* NaYAsBr (space group R3m): r²SCAN+rVV10 (remark: doubtful: it includes the strain energy of another functional's geometry) formation energy -1.6 eV per atom
* boron arsenide (space group Fmm2): r²SCAN (remark: doubtful: it includes the strain energy of another functional's geometry) formation energy 0.3 eV per atom
* hexagonal zirconium ruthenium phosphide: WC (remark: doubtful: it includes the strain energy of another functional's geometry) formation energy -1.2 eV per atom
* YIn3O6 (space group Pc): MACE-MPA-0 (machine-learned potential) formation energy -2.2 eV per atom
* Ti2VCN2 (space group P-3m1): LDA (remark: doubtful: it includes the strain energy of another functional's geometry) formation energy -1.5 eV per atom
* InGaSeTe (space group P3m1): r²SCAN+D3(BJ) (remark: doubtful: it includes the strain energy of another functional's geometry) formation energy -0.5 eV per atom
* CsRbAgInCl6 (space group F-43m): GGA-PBE formation energy -1.4 eV per atom
* WMoSTeSe2 (space group Pm): PBE+D3(BJ) formation energy -0.6 eV per atom
* Pd3PtSe8 (space group R-3): MACE-MPA-0 (machine-learned potential) formation energy -0.3 eV per atom
* K2Mg2SbAs (space group Imma): SevenNet-l3i5 (machine-learned potential) formation energy -0.6 eV per atom
* CrZnTe2 (space group R-3m): GGA-PBEsol (remark: not the ground state) formation energy 0.0 eV per atom
* MgCd3O4 (space group Pm-3m): r²SCAN+rVV10 (remark: doubtful: it includes the strain energy of another functional's geometry) formation energy -1.7 eV per atom
* SrZrBi2 (space group R-3m): GGA-PBEsol formation energy -0.6 eV per atom
* ordered Ga0.2Al0.8As (space group I-4): GGA-PBEsol formation energy -0.4 eV per atom
* NiZnSn2 (space group P-3m1): LDA (remark: doubtful: it includes the strain energy of another functional's geometry) formation energy -0.1 eV per atom
* GeSi2N4 (space group R3m): GGA-PBE (remark: doubtful: it includes the strain energy of another functional's geometry) formation energy -0.6 eV per atom